Pr2Ti2O5S2 [I4/mmm] | DFT (r2SCAN) | percent change of axes for 1 percent of volume (a): 0.23 | percent change of axes for 1 percent of volume (c): 0.54
cubic Rb₂SnCl₆ [Fm-3m] | r2SCAN+rVV10 | rms displacement along one axis at 298 K (Rb): 0.173 Å | rms displacement along one axis at 298 K (Sn): 0.124 Å | rms displacement along one axis at 298 K (Cl): 0.166 Å